Computed values

| Formula | Symmetry | System | Functional | D(E) averaged from about 0.4 eV below to about 0.4 eV above EF [states/eV per atom] |
|---|---|---|---|---|
| AlB2-type zirconium boride | #191 | Sb at the Zr position (SbZr), Sb doping level: 12.5% | r²SCAN+rVV10 | 0.160 |